DFT results

crystal & symmetry & case & method & result \\
\hline
RhSrGe$_{3}$ & I4mm & (100) surface, film 4.4 angstroms in thickness & r²SCAN+SOC & electronic DOS in a window of about ±0.2 eV centered on the Fermi energy 0.616 states/eV per atom \\
AlB2-type ZrB$_{2}$ & P6/mmm & P$_\text{B}$, 1 in every 16 substituted & PET-OMAD-S (machine-learned potential) & ΔE$_{sub}$ 1.1 eV \\
kotulskite (PdTe) & P6$_{3}$/mmc & (10-10) surface, film 3.6 angstroms in thickness & HSE03 & electronic DOS in a window of about ±0.2 eV centered on the Fermi energy 0.450 states/eV per atom \\
MgHOF & Pnma & P$_\text{O}$, 1 in every 8 substituted & HLE17 & calculated electronic gap between occupied and empty levels 1.578 eV \\
InPt$_{5}$Ge & P4/mmm & v$_\text{Pt}^{0}$ (12-fold site), 28-atom supercell & WC & electronic DOS in a window of about ±0.4 eV centered on the Fermi energy 0.428 states/eV per atom \\
ordered Ga$_{0.625}$Al$_{0.375}$Te$_{0.125}$Se$_{0.875}$ & P3m1 & - & MACE-MPA-0+D3(BJ) (machine-learned potential) & elastic tensor component C$_{44}$ 12.59 GPa; ν$_{VRH}$ 0.272 \\
SnPbSr$_{2}$O$_{6}$ & P2$_{1}$/c & v$_\text{Sn}^{0}$, 40-atom supercell & LDA & total spin moment m$_{s}$ of the cell 3.999 μ_B; largest local magnetic moment (spin contribution) 0.529 μ_B \\
Ni13Au3 & Amm2 & Pt substituting for Au (next to 2 Au and 10 Ni), 1 in 6 & PBEsol & length of lattice vector a 7.100 Å; b lattice parameter 7.206 Å; c 7.288 Å; mean dopant–neighbour distance over the 12 closest atoms 2.568 Å; atomic volume change ΔΩ/Ω$_{0}$ -0.449 % \\